Simulation summary

Cs3Ni2Ru4As6 [Immm]
functional: r2SCAN+rVV10
theoretical density: 6.59 g/cm^3
E_coh: 4.37 eV per atom
density of states at the Fermi level: 0.183 per eV per atom

CsHf2N3 [P-3m1, #164]
functional: r2SCAN+rVV10
theoretical density: 9.75 g/cm^3
decomposition energy (negative if stable): -24 meV per atom
E_coh: 6.32 eV per atom